{"formula": "KCuZnTe2", "sg": "Pnma", "xc": "r²SCAN", "lowest E_f (antisite pair) [eV]": 0.11}
{"formula": "2H-CuAlO2", "sg": "P63/mmc", "xc": "r²SCAN", "lowest E_f (antisite pair) [eV]": 5.27}
{"formula": "TlIn2GaTe4", "sg": "I222", "xc": "r2SCAN+rVV10", "lowest E_f (antisite pair) [eV]": -0.01}
{"formula": "CaMg12", "sg": "I4/mmm", "xc": "r²SCAN", "lowest E_f (antisite pair) [eV]": 1.45}
{"formula": "kesterite-type Ag2ZnGeS4", "xc": "r²SCAN", "lowest E_f (antisite pair) [eV]": 0.57}
{"formula": "cation-ordered orthorhombic zinc titanium nitride", "case": "elements: metals", "xc": "r2SCANh", "lowest E_f (antisite pair) [eV]": 0.80}
{"formula": "MoAlGe", "sg": "P3212", "xc": "r²SCAN", "lowest E_f (antisite pair) [eV]": 0.28}
{"formula": "Co2B (dicobalt boride)", "sg": "I4/mcm", "xc": "r²SCAN", "remark": "another defect is cheaper", "lowest E_f (antisite pair) [eV]": 3.96}
{"formula": "zircon-type scandium vanadate", "xc": "HSE06", "lowest E_f (antisite pair) [eV]": 5.42}
{"formula": "Y2Si3", "sg": "P-1", "case": "elements: metals", "xc": "PBEsol", "remark": "another defect is cheaper", "lowest E_f (antisite pair) [eV]": 2.58}
{"formula": "V6Si5", "sg": "Ibam", "xc": "r²SCAN", "lowest E_f (antisite pair) [eV]": 2.97}
{"formula": "UAl3", "sg": "Pm-3m", "xc": "r²SCAN", "lowest E_f (antisite pair) [eV]": 3.62}
{"formula": "AgBiS", "sg": "Pnma", "xc": "r²SCAN", "lowest E_f (antisite pair) [eV]": 1.33}
{"formula": "CaZrPd2", "sg": "Fm-3m", "case": "elements: metals", "xc": "r²SCAN", "lowest E_f (antisite pair) [eV]": -1.25}
{"formula": "Ho3Pd8Bi4", "sg": "Fm-3m", "xc": "r²SCAN", "lowest E_f (antisite pair) [eV]": 0.30}
{"formula": "RbLiSe", "sg": "P4/nmm", "xc": "r²SCAN", "lowest E_f (antisite pair) [eV]": 2.25}
{"formula": "HfMnSi", "sg": "Pnma", "case": "elements: metals", "xc": "r²SCAN", "lowest E_f (antisite pair) [eV]": 2.81}
{"formula": "Sr2Cd2P3", "sg": "C2/m", "xc": "r²SCAN", "lowest E_f (antisite pair) [eV]": 2.26}
{"formula": "PrFeCo4", "sg": "P-6m2", "xc": "r²SCAN", "lowest E_f (antisite pair) [eV]": -0.07}
{"formula": "α-Fe6Ga5", "xc": "r²SCAN", "lowest E_f (antisite pair) [eV]": 0.51}
{"formula": "AgMg2AlS4", "sg": "Pmn21", "case": "elements: metals", "xc": "r2SCAN+rVV10", "lowest E_f (antisite pair) [eV]": 0.45}
{"formula": "Ba2MgAs2", "sg": "Ibam", "case": "elements: metals", "xc": "r²SCAN", "remark": "another defect is cheaper", "lowest E_f (antisite pair) [eV]": 2.89}
{"formula": "CaPb3Te4", "sg": "Pm-3m", "case": "elements: metals", "xc": "r²SCAN", "lowest E_f (antisite pair) [eV]": 0.16}
{"formula": "TmNiSb", "sg": "F-43m", "xc": "r²SCAN", "remark": "another defect is cheaper", "lowest E_f (antisite pair) [eV]": 7.02}
{"formula": "PuGa4", "sg": "Imma", "xc": "r²SCAN", "lowest E_f (antisite pair) [eV]": 2.18}
{"formula": "AgAl3Sb2Te2", "sg": "P-4m2", "case": "elements: metals", "xc": "r²SCAN", "lowest E_f (antisite pair) [eV]": 0.89}
{"formula": "Mg2HgZn2Se5", "sg": "I-4m2", "xc": "r2SCAN+rVV10", "lowest E_f (antisite pair) [eV]": -0.04}
{"formula": "chalcopyrite MgSnP2", "xc": "r2SCAN+rVV10", "lowest E_f (antisite pair) [eV]": 0.94}
{"formula": "AgHg2GaSe4", "sg": "I-42m", "xc": "r²SCAN", "lowest E_f (antisite pair) [eV]": 0.17}
{"formula": "Y3InN2", "sg": "P63/mmc", "xc": "r²SCAN", "lowest E_f (antisite pair) [eV]": 3.57}
{"formula": "olivine Er2ZnS4", "xc": "r²SCAN", "lowest E_f (antisite pair) [eV]": 1.99}
{"formula": "MgPd6Si4", "sg": "P-6m2", "xc": "r²SCAN", "lowest E_f (antisite pair) [eV]": 1.55}